Crystal	Case	Theory	Remark	Result
α-quartz SiO2(10-10) with 7.6 vicinal silanols per nm²	etch step (*O)3Si(OH) + HCl(g) → (*O)3SiCl + H2O(g) (HCl replacing OH), in-plane cell area of 1.31 nm²	r²SCAN+rVV10	this method missed its lab check on barriers	activation barrier (from the adsorbed state) 1.35 eV; transition-state energy (relative to the separated reactants) 0.94 eV; reverse barrier (from the adsorbed products) 1.02 eV
RuCp2 adsorbed on Al-terminated RuAl(100) precovered with 14.9 Al per nm²	1.61 nm² cell	rev-vdW-DF2	the layer is metastable	shortest bond from adsorbate Ru to surface Al 2.52 Å; longest Ru-C bond length within the adsorbate 2.34 Å; longest C-C bond length within the adsorbate 1.47 Å
cyclo-CCHCHCHCH/TiN(100) (N/Ti termination)	-	rev-vdW-DF2	this method missed its lab check	formation energy (against CH4(g) and H2(g)) 6.19 eV
bare Mo(110) surface	ordered monolayer of the phosphonic acid C8H19O3P (R-PO(OH)2 → RPO3H* + ½ H2, R = octyl)	BEEF-vdW on rev-vdW-DF2 geometries	this kind of calculation missed its lab check	packing density with the lowest energy per molecule (out of 3.58, 4.09 and 4.77) 3.58 molecules/nm²
gaseous ZrCl4(NH3)	name: amminetetrachlorozirconium	ωB97X-D3(BJ)	-	zero-point energy 1.203 eV
amorphous gallium zinc oxide with an atomic Ga:Zn ratio of 1:2	O atom (bonded to 1 Ga and 3 Zn; 3.18 Å from the defect) at an O vacancy holding one H (charge -1; as H on metal; the missing O was bonded to 2 Ga and 2 Zn; nearest metals Ga at 1.8 Å, Zn at 2.6 Å, Zn at 2.8 Å, Zn at 3.3 Å and Zn at 3.4 Å)	r²SCAN	such values missed their lab check; a learned potential made the glass; metals trap two of the electrons, and in HSE06 such forms are almost never as stable as charge +1; includes a lasting rearrangement of the glass	quadrupole coupling C_Q of ¹⁷O 2.55 MHz; field-gradient asymmetry η 0.33
Ca-substituted perovskite SrTiO₃ (4 Ca on Sr sites per 8 formula units)	one quasi-random cell, (001) film clamped to the lattice of LaNiO3, space group Pm	r²SCAN+rVV10	not checked against measurements; for one orientation of the dopants	largest displacement of O from its ideal site 0.41 Å
FSG dielectric (SiOF) with [F] = 7 at.% (Si₃₆F₈O₆₈)	reaction Si-O + H2 → Si-H + H-O of one molecule with one Si-O bond, single site selected for low E_TS, d(Si–O) = 1.62 Å, θ(Si–O–Si) = 135°, attacked Si bonded to 1 F + 3 O, leaving O to 2 Si	PBE0-D3(BJ) on r²SCAN+rVV10 geometries	the same calculation in r2SCAN+rVV10 missed its lab check on reaction energies; the glass is a bond-switching model	reaction energy (from the free gas and the empty glass, negative if favourable) 0.75 eV
free pair of neutral cobalt and mercury atoms	screened-to-unscreened ratio of the internuclear potential, for the lowest state found	scalar-relativistic r²SCAN	not checked against measurements	screening function (0.35 Å apart) 0.0864; screening function (0.4 Å apart) 0.0672; screening function (0.45 Å apart) 0.0532; screening function (0.5 Å apart) 0.0427; screening function (0.6 Å apart) 0.0274; screening function (0.7 Å apart) 0.0176
second transition state in the aqueous cleavage of the Sn-O bond of Sn(CH3)(OH)2-OSn(OH)2CH3 (a cluster model of a tin-oxo resist) by F⁻	3 further explicit waters, etchant at 1 mol/L, a path on which the metal first binds the new group; at this point: Sn-O breaks	B3LYP-D4/C-PCM	-	Sn-O distance (bond to the leaving group) 3.134 Å; magnitude of the imaginary frequency 63 cm-1
reaction Ru(chd)(CO)2* → Ru(CO)2* + chd* on Ru/Si-terminated CsCl-type RuSi(110)	chd: 1,3-cyclohexadiene	harmonic transition-state theory on rev-vdW-DF2	this method missed its lab check on barriers	log10 of the forward rate constant in s⁻¹ (200 °C) -1.0; log10 of the forward rate constant in s⁻¹ (300 °C) 1.4; log10 of the forward rate constant in s⁻¹ (400 °C) 3.2; log10 of the backward rate constant in s⁻¹ (300 °C, per site at unit coverages) 2.6
polar orthorhombic HfO₂ containing Si on 3.12% of cation sites and uncompensated V_O on 1.56% of O sites	zero stress, single Hf₃₁SiO₆₃ SQS, homogeneous polarization switching via Pbcm, O ions crossing the cation planes	r²SCAN	the same calculation in r2SCAN+rVV10 missed its lab check; real films switch at far lower fields	intrinsic coercive field from the path's steepest slope (forward) 19.5 MV/cm; intrinsic coercive field from the path's steepest slope (backward) 20.2 MV/cm